LDA predicts that ordered In0.5Ga0.5As (#166) (remark: doubtful) has an average band velocity magnitude at EF of 8.195 10⁵ m/s.

GFN1-xTB (tight binding) predicts that In3PAs2 (Imm2) (remark: without LO-TO splitting) has a highest Γ-point phonon frequency of 326 cm⁻¹.

BLYP predicts that 4H-Ge (P63/mmc) (+1% biaxial strain in the (0001) plane) has a calculated VBM–CBM gap of 0.00 eV.

GGA-PBEsol predicts that Cu2MnGaSe4 (#82) ((001) biaxial strain, ε∥ = +1.6%, ε⊥ = 0) has a magnetic moment per atom of 0.50 μB per atom.

GGA-PBEsol predicts that RuNi2Si6 (#139) has a volume per atom of 13.6 Å^3/atom.

PET-MAD-S 1.6 (machine-learned potential) gives V5CN4 (#166) a volume per atom of 8.7 Å^3/atom.

MACE-MPA-0 (machine-learned potential) gives PbCd4Se5 (Imm2) a volume per atom of 32.2 Å^3/atom.

MACE-MPA-0+D3(BJ) (machine-learned potential) gives Cs2Sn2Br3I3 (#47) (biaxially strained by -0.75% in the (001) plane) a volume per atom of 42.7 Å^3/atom.

GGA-PBE gives Hg4S3Se (P3m1) an elastic modulus C44 of 12.40 GPa, a Poisson's ratio (Hill) of 0.360, a polycrystalline longitudinal sound velocity of 3.042 km s⁻¹, a vt (polycrystal) of 1.424 km s⁻¹ and a Debye temperature from elastic wave velocities of 157.3 K.

PET-OMat-S (machine-learned potential) gives CoCu (C2/m) (+2.25% shear strain between [001] and [010]) an elastic strain energy of 1.061 meV/atom and a shear stress σs of 1.329 GPa.

rev-vdW-DF2 predicts that TaSi3C2Ge2 (#156) (under an applied pressure of 6 GPa) has a volume per atom of 14.3 Å^3/atom.

GGA-PBEsol gives CuMg (#221) (remark: without LO-TO splitting) a highest Γ-point phonon frequency of 246 cm⁻¹.